* Hf₅MnRh₄ in P4/mmm, #123, (110) facet, 9.0 Å thick layer: r²SCAN (remark: doubtful) γ_surf 1.64 J m⁻²
* ordered Ga₀.₂Al₀.₈N in Cm, #8: r²SCAN unit-cell parameter a 10.31 Å, b 3.108 Å, length of lattice vector c 7.616 Å
* Al₈C₃N₄ in R3̄m, #166, beryllium incorporated on the aluminum sublattice (next to 3 C), sublattice concentration 1/24: PBEsol substitution energy 0.91 eV
* MnCr₃Al₄B₄ in Cm, #8: TM (remark: doubtful: it includes the strain energy of another functional's geometry) enthalpy of formation -0.35 eV/atom
* TiPt4Se8Te2 in P3m1, neutral Te vacancy (site 1 of 2), 45-atom cell, from the pure elements: r²SCAN (remark: doubtful: it includes the strain energy of another functional's geometry) formation energy 1.25 eV
* LaAgZn₂ in Fm3̄m, #225, (110) facet, 7.2 Å thick layer: HSE06 DOS near E_F (about ±0.2 eV) 0.671 states/eV per atom
* Pt2NiSi4 in R-3m: PBEsol DOS near E_F (about ±0.2 eV) 0.344 states/eV per atom, Voigt–Reuss–Hill shear modulus 44.17 GPa, modulus of elasticity (Hill average) 122.3 GPa, elastic stiffness constant C11 220.9 GPa, elastic stiffness constant C12 173.0 GPa, elastic stiffness constant C13 112.0 GPa
* TaAu₅ in P4/mmm, #123, neutral gold vacancy (site 3 of 3), gold-rich, 24 atoms/cell: PET-OMat-S (machine-learned potential) formation energy 1.47 eV
* Y2IrAl3 in P63/mmc: LDA DOS near E_F (about ±0.4 eV) 0.623 states/eV per atom
* Ti2Rh4Ni2B in I4/mmm, (101) surface, 13.2 Å film: r²SCAN E_vac − E_F 5.23 eV
* Ba2Mg4GaSn3 in C222, Cd substituting for Mg (site 2 of 3), 1 in 12: r²SCAN+SOC DOS near E_F (about ±0.4 eV) 0.325 states/eV per atom
* Sc5P4O in I4, Ta substituting for Sc (13-fold site), 5% Ta: r²SCAN unit-cell parameter a 8.135 Å, length of lattice vector c 5.285 Å, average distance from the dopant site to its nearest neighbor 1.945 Å, lattice volume change on a per-atom basis -0.425 %
* As₂SSe₂ in C2/m, #12, cadmium incorporated on the arsenic sublattice (6-fold site), sublattice concentration 1/12: MACE-MPA-0+D3(BJ) (machine-learned potential) substitution energy -0.74 eV
* Hf₄ZrC₄N in R3m, #160, neutral antisite hafnium on the zirconium sublattice, supercell size: 40 atoms, reference: pure elements: PET-OMAD-S (machine-learned potential) formation energy -0.10 eV
* ordered K₀.₇₅Na₀.₂₅NbO₃ in Im3̄m, #229: PBEsol maximum zone-centre vibrational frequency of the computational cell 859.4 1/cm
* HfSnS2Se2 in C2/m, Sb substituting for Sn (next to 4 S and 2 Se), 1 in 4: HISS theoretical largest energy gap near the Fermi level 0.311 eV, theoretical HOMO-LUMO gap 0.000 eV